Simulation summary

Formula; Space group; Case; Theory; Result
layered hexagonal MgMoN2; -; +3% biaxial strain in the (0001) plane; SevenNet-0+D3(BJ) (machine-learned potential); "ΔE vs. the undeformed cell 28.27 meV per atom; average in-plane normal stress (+ tensile, − compressive) 14.51 GPa"
GaAlB2P4; Pm, #6; -2.4% biaxial strain in the (100) plane; BLYP; "ΔE vs. the undeformed cell 14.90 meV per atom; average in-plane normal stress (+ tensile, − compressive) -6.114 GPa"
Sn2Ge2S3Se; Cm, #8; -2% biaxial strain in the (001) plane; PBEsol; "ΔE vs. the undeformed cell 4.378 meV per atom; average in-plane normal stress (+ tensile, − compressive) -1.464 GPa"
NiAs-type MgSe; P63/mmc; -0.75% biaxial strain in the (0001) plane; AM05; "ΔE vs. the undeformed cell 1.041 meV per atom; average in-plane normal stress (+ tensile, − compressive) -1.089 GPa"
monoclinic BaBiO3; C2/m, #12; +1% biaxial strain in the (001) plane; SevenNet-l3i5 (machine-learned potential); "ΔE vs. the undeformed cell 1.716 meV per atom; average in-plane normal stress (+ tensile, − compressive) 1.586 GPa"
SrBiAsO6; P312, #149; -1.2% biaxial strain in the (0001) plane; r²SCAN+D3(BJ); "ΔE vs. the undeformed cell 3.740 meV per atom; average in-plane normal stress (+ tensile, − compressive) -3.581 GPa"
InGa2Al2As5; I-4m2; +3% uniaxial strain along [110], other dimensions held; r2SCAN; "ΔE vs. the undeformed cell 7.129 meV per atom; tension-positive uniaxial stress 3.151 GPa"
Al4NAs3; Amm2, #38; +1.5% biaxial strain in the (001) plane; SevenNet-l3i5 (machine-learned potential); "ΔE vs. the undeformed cell 1.937 meV per atom; average in-plane normal stress (+ tensile, − compressive) 1.050 GPa"